DFT results

molecule of N2 occupying an interstice in an amorphous oxide of Ga and Zn in the atomic ratio 1:1, mean over sites beside voids / HSE06 (remark: a learned potential made the glass; not checked against measurements; a lower hop is often missed; one hop doesn't show how mobile it is) / lowest single-hop diffusion barrier for N2 (q = 0): 1.54 eV
H at an interstitial site in amorphous In-Ti oxide (In:Ti = 5:1 at. ratio), mean over sites / r²SCAN (remark: a learned potential made the glass; not checked against measurements) / minimum single-hop proton migration barrier to another O, q = +1: 0.70 eV